Calculated properties

dhcp Co(0001) surface in P6_3/mmc (4.0 Å thick) was studied in r²SCAN, where its calculated energy gap equals 0.00 eV. Measurements on bulk Co (A1, Fm-3m) find a band gap of 0 eV (metallic, no gap). Within MACE-MPA-0+D3(BJ) (machine-learned potential), a neutral Ga vacancy defect (Vac_Ga) in ordered In0.5Ga0.5N in R3m (28-atom cell, chemical potentials of the pure elements) is found to have a defect formation energy of 6.56 eV. A free-standing 2D crystal of ordered TiS1.5Se0.5 in Cm (number of layers: 3) was studied in PBE+D3(BJ), where its nearest-neighbor distance averaged over all atoms equals 2.426 Å, its separation of the outermost nuclei along the surface normal equals 15.04 Å and its average interlayer spacing equals 5.934 Å. TiTaC(110) surface in Imma (8.7 Å thick) was studied in PBEsol, where its WF equals 4.09 eV. LaCu2Si2(100) surface in I4/mmm (4.1 Å thick) was studied in PBE, where its N(E) within ~0.2 eV of E_F equals 0.409 states/eV per atom. Within r²SCAN, Nowotny–Juza LiMgAs(110) surface (4.4 Å thick) is found to have a calculated E_g^dir of 2.099 eV. RbPbI3 in Pnma was studied in PET-OMat-S (machine-learned potential), where its average volume per atom equals 46.2 Å³ per atom. Within PBEsol, a neutral F vacancy defect (Vac_F) in KBe2BO3F2 in R32 (36-atom cell, chemical potentials of the pure elements) is found to have a defect formation energy of 6.70 eV. NbMoS3 in P2_1/m was studied in PET-OMat-S (machine-learned potential), where its average volume per atom equals 17.5 Å³ per atom. Within PBE, the (110) surface of FePtNi2 in Pmmm (6.4 Å film) is found to have a specific surface energy of 1.71 J/m^2. Within r²SCAN, a Zr substitutional on Ti (Zr_Ti) in Ba2TiRuO6 in Fm-3m (site fraction 1/4) is found to have a N(E) within ~0.4 eV of E_F of 0.214 states/eV per atom, a spin polarization around the Fermi energy of -97.12 %, a total spin moment per cell of 8 μB and a highest spin magnetic moment among all atomic sites of 1.121 μB. Within PBE, the neutral O self-interstitial (O_i) in spinel ZnGa2O4 in Fd-3m (28-atom cell, chemical potentials of the pure elements) is found to have a defect formation energy of 2.45 eV. PtNiGa2(110) surface in P4/mmm (6.4 Å thick) was studied in PBE, where its WF equals 4.68 eV. ordered In0.5Ga0.5As0.5Sb0.5(11-20) surface in R3m (6.6 Å thick) was studied in PBE, where its IP equals 4.78 eV. TiTaCoAl3 in Amm2 was studied in MACE-MPA-0 (machine-learned potential), where its enthalpy of formation equals -0.30 eV/atom. CdZn2SSe2(010) surface in Cm (4.1 Å thick) was studied in PBE, where its calculated energy gap equals 2.28 eV. PtNiSi2 in Pmc2_1 was studied in MACE-MPA-0 (machine-learned potential), where its average volume per atom equals 13.7 Å³ per atom. Within HSE06, a (100) film of TiSe (about 10 Å thick) (remark: doubtful: this k-mesh is coarse for a metal) is found to have a WF of 4.76 eV. Zr2TiSe6 in C2/m was studied in r²SCAN+rVV10 (remark: doubtful: it includes the strain energy of another functional's geometry), where its enthalpy of formation equals -1.47 eV/atom. beta-Si3N4(0001) surface in P6_3/m (7.3 Å thick) was studied in BLYP, where its IP equals 5.43 eV. Within r²SCAN, cryolite-type Na3ScCl6(010) surface (14.4 Å thick) is found to have an IP of 7.43 eV. PtSeS in P21/c was studied in PBEsol, where its enthalpy of formation equals -0.29 eV/atom. A free-standing 2D crystal of Sn3S2Se4 in C2/m (number of layers: 2) was studied in LDA, where its IP equals 6.21 eV. Mo substituting for Nb in full-Heusler NbFe2Al in Fm-3m (1 in 8) was studied in PBE, where its lattice parameter along the a axis equals 5.898 Å, its average nearest-neighbor distance at the 8-coordinate dopant site equals 2.521 Å and its ΔV_atom/V_atom equals -0.483 %.